First-principles data

When adsorbed CH₃N on ε-TaN(101̄1) (N termination) is calculated with RPBE//rev-vdW-DF2 (remark: the same calculation in rev-vdW-DF2 missed its lab check), the energy of formation from CH₄(g), NH₃(g) and H₂(g) is -0.02 eV.

When gaseous BCl3 (name: boron trichloride) is calculated with CCSD(T)//ωB97X-D3(BJ) (remark: not checked against measurements), the adiabatic electron affinity (AEA) is 0.51 eV and the vertical photodetachment energy of the anion is 1.73 eV.